Computed values

| Formula | Symmetry | System | Theory | Result |
|---|---|---|---|---|
| rhombohedral Bi2Te3 | - | Ru_i | r²SCAN+rVV10 | shortest Ru–Te bond length, q = +3 2.73 Å; shortest Ru–Te bond length, q = +2 2.73 Å; shortest Ru–Te bond length, q = +1 2.74 Å; shortest Ru–Te bond length, q = 0 2.79 Å; shortest Ru–Te bond length, q = -2 2.65 Å |
| Bi3SbTe6 | R-3m | Ru_i, alloy with an ordered atomic arrangement | r²SCAN+rVV10 | shortest Ru–Te bond length, q = +2 2.75 Å; shortest Ru–Te bond length, q = +1 2.77 Å; shortest Ru–Sb bond length, q = 0 2.76 Å; shortest Ru–Sb bond length, q = -2 2.46 Å |